| crystal | space group | system | theory | calculated Kane energy of the transition across the least direct gap [eV] |
|---|---|---|---|---|
| Zn3ZrTi2N6 | No. 157 | gap: HSE06, wavelength: 589, thickness: 500 | r²SCAN | 1.60 |
| LiAgMgGeTe4 | I-4 | gap: HSE06, wavelength: 248, thickness: 500 | r²SCAN | 1.83 |